Calculated properties

Compound  Space group  System  Functional  Remark  ²⁹Si a_iso [MHz]  Anisotropic HF interaction constant b for ²⁹Si (defined by A∥ = a + 2b) [MHz]
β-N4Si3  -  C in an interstitial position (C_i), charge -1, spin 1/2, about Cs symmetry, nucleus: Si with 5 N at 1.76 to 1.94 Å, 1.9 Å from the atom with the most spin  DFT-HSE06  the isotropic part lacks core polarization  23.4  0.28
zinc-blende Si0.5Ge0.5  -  Ge self-interstitial (Ge_i), an ordered alloy, charge +1, spin 1/2, about Cs symmetry, nucleus: Si with 2 Si at 2.44 Å and 4 Ge at 2.47 to 2.62 Å, part of the defect and with the most spin  DD-PBE0 on HSE06 geometries  this charge is never the stable one; the isotropic part lacks core polarization  -89.7  -32.7
diamond cubic Si  No. 227  Nb in an interstitial position (Nb_i), charge +1, spin 1, about C3v symmetry, nucleus: Si with 4 Si at 2.33 to 2.36 Å, 4.82 Å from the atom with the most spin, mean of 3 alike  PBEsol on HSE06 geometries  sensitive to the k-mesh; the isotropic part lacks core polarization  -8.86  -1.46
4H-CSi  -  H–As complex (H_i–As_Si), 4H polytype, charge +1, spin 1/2, on the quasi-cubic site of Si, about Cs symmetry, nucleus: Si with 4 C at 1.87 Å and 1 H at 1.94 Å, 3.26 Å from the atom with the most spin  PBEsol on HSE06 geometries  this charge is never the stable one; the isotropic part lacks core polarization  -42.3  -2.58
quartz (O2Si)  No. 154  Cu–C complex (Cu_i–C_O), charge 0, spin 1/2, about C1 symmetry, nucleus: Si with 3 O at 1.63 to 1.65 Å and 1 C at 1.76 Å, 1.76 Å from the atom with the most spin, mean of 2 alike  DFT-HSE06  the isotropic part lacks core polarization  36.9  -2.83
N2OSi2  No. 36  vacancy–vacancy complex (VSi–VN), charge 0, spin 1/2, about C1 symmetry, nucleus: Si with 2 O at 1.64 to 1.66 Å and 2 N at 1.76 to 1.80 Å, part of the defect, 3.3 Å from the atom with the most spin  DD-PBE0 on HSE06 geometries  the isotropic part lacks core polarization  0.21  -0.37